Relaxed structures from a DFT study of Si on Al's site at the Al core of the 30° Shockley partial in AlAs (F-43m)

They can include metastable forms and reference structures, such as a clean host or a free molecule. Learned potentials proposed many of the starting structures, and made any amorphous part.

The defect in the dipole's cell (Al287As288Si, charge +1), relaxed in r2SCAN:
576
Lattice="21.4726 -19.6914 0.9582 20.3661 19.6914 -0.876 0 0 16.0645" pbc="T T T"
As 12.512 9.421 -0.377
Al 14.852 10.231 -0.254
Al 28.769 10.235 -0.313
As 17.218 6.141 -0.206
As 24.187 6.129 -0.176
Al 26.499 6.944 -0.232
Al 19.543 6.951 -0.173
As 19.514 9.408 -0.187
As 26.466 9.401 -0.235
Al 21.835 10.222 -0.182
As 14.878 12.694 -0.228
Al 17.212 13.509 -0.153
Al 24.149 13.497 -0.176
Al 24.258 3.673 -0.12
As 21.835 12.681 -0.146
As 17.276 15.969 -0.063
As 24.171 15.958 -0.099
Al 15.236 0.419 0.037
Al 22.068 0.398 0.027
Al 19.609 16.803 -0.041
As 12.992 -0.459 0.126
Al 26.905 -2.871 0.222
Al 13.012 -2.922 0.281
As 29.346 -6.949 0.383
As 31.694 -3.595 0.37
Al 10.741 -6.308 0.466
Al 31.679 -6.078 0.474
As 10.777 -3.896 0.471
As 8.4 -7.014 0.594
Al 6.102 -2.901 0.712
Al 34.051 -2.817 0.826
As 6.15 -0.426 0.852
Al 3.911 0.442 0.959
As 41.281 -0.423 1.066
Al 38.979 0.406 1.129
As 34.214 -0.373 1.224
As 4.237 2.889 1.207
Al 6.598 3.685 1.272
As 6.656 6.148 1.374
Al 34.546 3.749 1.476
As 34.589 6.2 1.511
As 32.239 3.021 1.633
Al 9.005 6.937 1.554
Al 11.35 10.269 1.61
As 11.44 2.821 1.664
As 13.707 6.141 1.708
Al 29.955 7.006 1.657
As 29.94 9.453 1.676
As 9.597 -0.613 1.758
Al 13.764 3.682 1.783
Al 27.724 3.68 1.827
As 20.708 6.132 1.842
As 27.664 6.141 1.769
Al 23.026 6.946 1.832
Al 16.041 6.955 1.789
As 16.022 9.415 1.767
As 22.994 9.404 1.822
Al 18.352 10.228 1.82
Al 25.308 10.217 1.782
As 25.299 12.674 1.815
As 30.08 -0.429 1.917
As 18.458 2.859 1.89
As 25.42 2.855 1.892
Al 20.777 3.676 1.902
As 18.366 12.688 1.857
Al 20.689 13.507 1.873
Al 23.059 16.802 1.937
As 23.255 -0.427 2.036
Al 25.562 0.4 2.003
As 20.741 15.969 1.96
As 16.304 -0.413 2.1
Al 11.786 0.406 2.054
Al 18.608 0.407 2.052
As 18.758 -16.818 2.209
Al 21.072 -16.003 2.17
Al 23.451 -12.729 2.231
As 23.455 -10.227 2.231
As 21.087 -3.711 2.168
Al 16.433 -2.868 2.211
Al 23.399 -2.878 2.185
As 21.138 -13.536 2.254
Al 16.529 -12.692 2.31
As 16.551 -10.235 2.322
Al 18.855 -9.402 2.309
Al 25.831 -9.411 2.304
As 18.812 -6.957 2.269
As 25.818 -6.963 2.304
Al 21.125 -6.165 2.275
As 14.137 -3.705 2.308
As 28.098 -3.687 2.271
Al 30.425 -2.828 2.306
Al 32.214 0.668 2.3
Al 14.175 -6.163 2.352
Al 28.155 -6.14 2.368
Al 9.563 -3.015 2.398
As 30.496 -10.276 2.47
Al 11.895 -9.452 2.465
As 11.878 -7.003 2.497
As 32.841 -6.944 2.514
Al 7.239 -6.206 2.614
Al 35.187 -6.157 2.728
As 7.253 -3.753 2.67
Al 7.501 0.416 2.738
As 35.241 -3.696 2.816
Al 37.596 -2.887 2.911
As 2.843 -0.422 2.975
Al 0.551 0.415 3.034
As 37.819 -0.431 3.115
Al 35.517 0.372 3.215
As 7.818 2.828 3.266
As 35.664 2.856 3.445
Al 33.433 6.995 3.54
Al 10.189 3.594 3.606
As 10.181 6.078 3.592
As 12.512 9.418 3.641
Al 31.144 3.823 3.675
As 31.105 6.257 3.661
Al 12.512 6.943 3.694
Al 28.78 10.245 3.699
As 14.943 2.858 3.831
As 28.889 2.86 3.824
As 17.212 6.132 3.812
As 24.193 6.134 3.837
Al 19.54 6.948 3.844
Al 26.504 6.956 3.781
As 19.516 9.407 3.83
As 26.473 9.414 3.78
Al 14.849 10.235 3.764
Al 21.838 10.225 3.835
As 14.869 12.7 3.791
Al 24.164 13.508 3.84
As 21.949 2.855 3.918
Al 17.277 3.675 3.88
Al 24.257 3.676 3.893
As 21.847 12.687 3.87
Al 17.204 13.51 3.867
As 24.218 15.975 3.915
As 19.798 -0.429 4.048
As 26.691 -0.42 4.045
Al 22.095 0.401 4.033
Al 28.997 0.383 3.963
As 17.259 15.971 3.962
Al 19.59 16.801 3.979
Al 15.082 0.411 4.076
As 22.222 -16.811 4.173
Al 17.598 -16 4.233
Al 24.547 -15.973 4.173
As 17.607 -3.694 4.212
As 24.578 -3.693 4.215
Al 19.916 -2.883 4.175
Al 26.903 -2.864 4.248
As 12.745 -0.426 4.191
As 17.666 -13.532 4.303
As 24.618 -13.5 4.255
Al 19.975 -12.716 4.271
Al 26.96 -12.705 4.325
As 19.995 -10.251 4.3
As 26.976 -10.239 4.336
Al 15.383 -9.428 4.349
Al 22.293 -9.407 4.292
As 15.351 -6.975 4.342
As 22.31 -6.96 4.276
Al 17.652 -6.146 4.288
Al 24.638 -6.143 4.299
Al 12.954 -2.881 4.302
As 13.078 -10.253 4.438
Al 29.325 -9.419 4.446
As 29.347 -6.945 4.4
As 31.707 -3.587 4.381
Al 10.687 -6.148 4.49
Al 31.68 -6.074 4.488
As 10.644 -3.657 4.502
As 8.394 -6.993 4.609
Al 6.173 -2.897 4.723
Al 34.087 -2.85 4.83
As 6.434 -0.428 4.818
Al 4.093 0.419 4.942
Al 32.285 0.666 4.889
As 41.214 -0.424 5.095
Al 38.917 0.409 5.166
As 4.261 2.883 5.208
As 34.424 -0.443 5.26
Al 6.612 3.68 5.269
As 6.658 6.147 5.375
Al 34.568 3.752 5.478
As 34.592 6.201 5.531
Al 9.002 6.94 5.561
Al 11.343 10.271 5.622
As 11.394 2.792 5.705
As 32.281 2.997 5.654
As 13.693 6.122 5.729
Al 29.95 7.016 5.686
As 29.939 9.46 5.695
Al 13.74 3.657 5.809
Al 27.716 3.686 5.816
As 27.66 6.147 5.782
Al 16.032 6.945 5.805
Al 23.028 6.945 5.846
As 16.018 9.407 5.781
As 22.994 9.402 5.838
Al 18.349 10.224 5.835
Al 25.308 10.212 5.799
As 25.294 12.668 5.836
As 18.465 2.857 5.902
As 25.413 2.859 5.906
Al 20.782 3.675 5.916
As 20.711 6.131 5.857
As 18.367 12.685 5.869
Al 20.691 13.507 5.885
Al 23.065 16.81 5.937
As 30.279 -0.363 5.961
Al 18.624 0.405 6.033
Al 25.531 0.404 6.034
As 20.747 15.97 5.965
As 16.325 -0.42 6.052
As 23.233 -0.423 6.065
As 18.744 -16.818 6.227
Al 21.06 -15.991 6.189
As 21.078 -3.691 6.202
Al 16.436 -2.874 6.209
Al 23.394 -2.872 6.204
As 21.137 -13.527 6.266
Al 16.529 -12.69 6.327
Al 23.454 -12.698 6.272
As 23.49 -10.237 6.284
Al 18.837 -9.416 6.315
Al 25.819 -9.416 6.343
As 18.819 -6.962 6.292
As 25.823 -6.957 6.315
Al 21.131 -6.142 6.279
As 14.14 -3.714 6.285
As 28.126 -3.664 6.284
Al 30.456 -2.791 6.32
Al 11.655 0.392 6.273
As 16.531 -10.234 6.355
Al 11.897 -9.456 6.446
As 11.882 -7.009 6.443
Al 14.181 -6.17 6.351
Al 28.156 -6.126 6.383
As 30.488 -10.274 6.478
As 32.837 -6.943 6.53
Al 7.234 -6.217 6.642
Al 9.535 -3.01 6.635
As 7.23 -3.769 6.724
Al 35.182 -6.156 6.755
As 35.228 -3.696 6.858
Al 37.58 -2.88 6.939
As 2.873 -0.411 6.919
Al 0.573 0.417 7.002
Al 7.366 0.443 6.96
As 37.769 -0.421 7.175
As 9.539 -0.603 7.257
Al 35.468 0.432 7.304
As 7.776 2.865 7.302
As 35.664 2.891 7.474
Al 10.164 3.613 7.635
As 10.169 6.093 7.609
Al 33.424 7.003 7.555
Al 31.122 3.759 7.665
As 31.111 6.211 7.668
Al 12.506 6.947 7.71
As 12.506 9.421 7.655
Al 28.773 10.235 7.719
As 14.966 2.86 7.843
As 28.855 2.884 7.83
As 17.218 6.139 7.826
Al 26.5 6.945 7.801
As 19.515 9.408 7.846
As 26.469 9.402 7.798
Al 14.848 10.23 7.778
As 14.877 12.693 7.804
Al 29.03 0.435 7.913
As 21.947 2.856 7.938
Al 17.288 3.685 7.892
Al 24.259 3.675 7.912
As 24.188 6.131 7.856
Al 19.544 6.951 7.859
Al 21.836 10.222 7.85
As 21.835 12.681 7.887
Al 17.211 13.508 7.879
Al 24.149 13.498 7.856
As 24.171 15.958 7.932
As 26.728 -0.41 8.032
As 17.276 15.969 7.969
Al 19.609 16.803 7.991
As 19.759 -0.415 8.077
Al 15.238 0.418 8.069
Al 22.069 0.402 8.059
As 22.228 -16.812 8.178
Al 24.557 -15.982 8.183
As 17.589 -3.688 8.231
As 24.586 -3.687 8.226
Al 19.898 -2.867 8.196
As 12.993 -0.46 8.158
Al 17.605 -15.992 8.255
As 17.669 -13.527 8.32
As 24.626 -13.518 8.272
Al 19.979 -12.707 8.281
Al 26.963 -12.715 8.339
As 20.006 -10.245 8.308
Al 22.32 -9.421 8.304
As 22.314 -6.964 8.282
Al 17.644 -6.144 8.296
Al 24.637 -6.141 8.305
Al 13.014 -2.923 8.313
Al 26.912 -2.857 8.255
As 26.991 -10.247 8.36
Al 15.359 -9.423 8.37
As 15.336 -6.966 8.362
As 29.343 -6.949 8.414
As 31.694 -3.596 8.402
As 13.048 -10.233 8.459
Al 29.328 -9.424 8.466
Al 10.742 -6.309 8.498
Al 31.674 -6.079 8.506
As 10.778 -3.897 8.503
As 8.401 -7.014 8.626
Al 6.101 -2.898 8.744
Al 34.05 -2.819 8.86
As 6.149 -0.422 8.884
Al 3.91 0.449 8.992
As 41.282 -0.423 9.097
Al 38.981 0.406 9.162
As 4.232 2.898 9.242
As 34.212 -0.375 9.258
Al 6.594 3.69 9.306
As 6.649 6.153 9.407
Al 34.544 3.747 9.508
As 34.584 6.197 9.544
Al 8.998 6.939 9.587
Al 11.342 10.269 9.643
As 11.439 2.822 9.695
As 32.237 3.02 9.667
As 13.706 6.141 9.739
Al 29.956 7.007 9.69
As 29.943 9.454 9.711
As 9.597 -0.613 9.789
Al 13.764 3.682 9.814
As 27.665 6.143 9.802
Al 16.04 6.954 9.821
As 16.021 9.414 9.797
Al 25.309 10.217 9.814
As 25.299 12.674 9.847
As 18.459 2.859 9.924
As 25.422 2.859 9.925
Al 20.777 3.676 9.935
Al 27.726 3.682 9.859
As 20.708 6.132 9.874
Al 23.027 6.947 9.864
As 22.994 9.404 9.854
Al 18.351 10.228 9.852
As 18.366 12.688 9.889
Al 20.689 13.507 9.905
As 30.08 -0.429 9.95
Al 25.563 0.404 10.035
As 20.741 15.969 9.992
Al 23.059 16.802 9.968
As 16.304 -0.413 10.133
As 23.256 -0.42 10.069
Al 11.786 0.407 10.085
Al 18.609 0.407 10.086
As 18.759 -16.82 10.24
Al 21.071 -15.993 10.201
As 21.081 -3.689 10.211
Al 16.435 -2.868 10.241
Al 23.399 -2.87 10.212
As 21.142 -13.529 10.277
Al 16.523 -12.693 10.338
Al 23.46 -12.707 10.287
As 23.489 -10.244 10.327
Al 18.836 -9.417 10.308
As 18.821 -6.962 10.299
As 25.814 -6.967 10.325
Al 21.133 -6.141 10.273
As 14.139 -3.706 10.341
As 28.1 -3.687 10.302
Al 30.425 -2.828 10.339
Al 32.213 0.668 10.334
As 16.53 -10.236 10.364
Al 25.816 -9.424 10.357
Al 14.177 -6.165 10.383
Al 28.145 -6.141 10.397
Al 9.563 -3.015 10.429
As 30.485 -10.274 10.504
Al 11.898 -9.452 10.501
As 11.88 -7.003 10.53
As 32.84 -6.944 10.545
Al 7.239 -6.206 10.645
As 7.254 -3.754 10.701
Al 35.186 -6.158 10.76
As 35.241 -3.697 10.848
Al 7.501 0.416 10.769
Al 37.595 -2.887 10.943
As 2.844 -0.423 11.007
As 37.819 -0.431 11.147
Al 0.552 0.415 11.065
Al 35.518 0.371 11.247
As 7.819 2.828 11.296
As 35.665 2.855 11.477
Al 10.189 3.594 11.637
As 10.181 6.078 11.622
Al 33.434 6.995 11.574
Al 31.145 3.824 11.708
As 31.105 6.258 11.695
Al 12.513 6.943 11.725
As 12.512 9.418 11.671
Al 28.78 10.245 11.732
As 17.212 6.133 11.843
Al 26.504 6.956 11.814
As 26.473 9.414 11.812
Al 14.849 10.235 11.795
As 14.869 12.699 11.823
As 14.943 2.858 11.862
As 28.889 2.859 11.857
Al 17.277 3.675 11.913
Al 24.257 3.676 11.925
As 24.193 6.134 11.87
Al 19.54 6.948 11.876
As 19.516 9.407 11.861
Al 21.838 10.225 11.867
As 21.847 12.687 11.902
Al 17.204 13.51 11.899
Al 24.164 13.507 11.871
As 24.219 15.974 11.946
Al 28.995 0.383 11.995
As 21.948 2.856 11.951
As 17.259 15.97 11.994
Al 19.59 16.801 12.011
As 19.797 -0.427 12.088
As 26.689 -0.42 12.077
Al 15.082 0.411 12.108
Al 22.094 0.402 12.066
As 22.222 -16.811 12.202
Al 24.547 -15.975 12.218
As 17.607 -3.693 12.246
As 24.577 -3.693 12.243
Al 19.915 -2.881 12.214
As 12.745 -0.426 12.222
Al 17.598 -16 12.261
As 17.666 -13.532 12.331
As 24.619 -13.502 12.308
Al 19.976 -12.715 12.286
As 19.996 -10.25 12.314
Al 22.294 -9.407 12.312
As 22.311 -6.96 12.29
Al 17.653 -6.145 12.301
Al 24.638 -6.144 12.314
Al 12.954 -2.881 12.333
Al 26.902 -2.864 12.276
Al 26.96 -12.707 12.366
As 26.974 -10.24 12.389
Al 15.385 -9.427 12.389
As 15.352 -6.975 12.376
As 29.347 -6.945 12.429
As 31.708 -3.587 12.414
As 13.08 -10.253 12.479
Al 29.324 -9.419 12.49
Al 10.687 -6.148 12.522
Al 31.681 -6.075 12.519
As 10.644 -3.657 12.534
As 8.394 -6.992 12.641
Al 6.174 -2.899 12.755
As 6.437 -0.431 12.85
Al 34.088 -2.849 12.863
Al 32.285 0.668 12.923
Al 4.096 0.411 12.975
As 41.214 -0.424 13.126
Al 38.917 0.409 13.198
As 4.268 2.872 13.243
As 34.424 -0.441 13.293
Al 6.617 3.675 13.303
As 6.666 6.141 13.408
Al 34.57 3.754 13.51
As 34.598 6.204 13.564
Al 9.009 6.937 13.595
As 11.396 2.791 13.737
As 32.282 2.999 13.687
Al 29.949 7.016 13.719
As 29.938 9.46 13.729
Al 11.35 10.271 13.655
Al 13.74 3.657 13.841
Al 27.714 3.684 13.849
As 13.694 6.122 13.76
As 27.659 6.145 13.815
Al 16.032 6.945 13.837
As 16.019 9.407 13.812
Al 25.307 10.212 13.831
As 18.464 2.859 13.936
As 25.412 2.856 13.938
Al 20.781 3.676 13.949
As 20.71 6.131 13.889
Al 23.028 6.945 13.878
As 22.993 9.401 13.87
Al 18.35 10.224 13.867
As 18.367 12.684 13.901
As 25.294 12.668 13.868
Al 20.691 13.507 13.917
As 30.277 -0.362 13.993
As 20.747 15.969 13.997
Al 23.065 16.807 13.969
As 16.324 -0.42 14.085
As 23.23 -0.43 14.098
Al 18.622 0.407 14.068
Al 25.528 0.4 14.065
Al 21.061 -16.001 14.218
As 21.082 -3.711 14.244
Al 16.433 -2.873 14.24
Al 23.394 -2.879 14.231
As 18.743 -16.817 14.257
As 21.134 -13.533 14.288
Al 23.447 -12.719 14.325
Al 18.856 -9.401 14.312
As 18.811 -6.956 14.321
As 25.828 -6.953 14.337
Al 21.123 -6.166 14.278
As 14.138 -3.712 14.318
As 28.124 -3.665 14.315
Al 11.655 0.392 14.304
Al 16.535 -12.689 14.354
As 16.554 -10.232 14.398
As 23.461 -10.216 14.381
Al 25.837 -9.403 14.399
Al 14.179 -6.168 14.382
Al 28.167 -6.124 14.413
Al 30.456 -2.791 14.352
As 30.497 -10.277 14.512
Al 11.895 -9.455 14.482
As 11.881 -7.008 14.476
As 32.838 -6.943 14.562
Al 7.234 -6.218 14.674
Al 9.535 -3.011 14.667
Al 35.183 -6.156 14.787
As 7.231 -3.771 14.756
As 35.228 -3.695 14.89
Al 37.58 -2.88 14.971
As 2.873 -0.415 14.951
Al 0.573 0.413 15.034
Al 7.367 0.44 14.993
As 37.77 -0.42 15.207
As 9.54 -0.605 15.29
Al 35.471 0.437 15.336
As 7.781 2.861 15.335
As 35.671 2.899 15.506
As 10.175 6.09 15.641
Al 33.426 7.003 15.587
Al 10.167 3.611 15.668
Al 31.12 3.758 15.698
As 31.112 6.21 15.7
Al 12.51 6.946 15.742
Al 29.024 0.429 15.945
As 14.966 2.86 15.875
As 28.853 2.879 15.862
Al 17.287 3.687 15.925
As 21.946 2.852 15.97
As 19.759 -0.421 16.109
As 26.72 -0.422 16.064
As 22.229 -16.815 16.21
Al 24.561 -15.999 16.215
Al 19.897 -2.874 16.228
Al 17.614 -15.983 16.287
As 24.638 -13.532 16.304
Al 20.009 -12.725 16.313
As 20.064 -10.221 16.338
Si 22.322 -9.424 16.335
As 22.314 -7.03 16.318
Al 24.665 -6.165 16.339
Al 17.638 -6.14 16.328
As 17.586 -3.687 16.264
As 24.571 -3.711 16.258
As 17.684 -13.507 16.352
Al 26.976 -12.725 16.372
As 27.006 -10.254 16.393
Al 15.364 -9.421 16.402
As 15.334 -6.965 16.395
As 13.054 -10.232 16.491
Al 29.345 -9.422 16.5
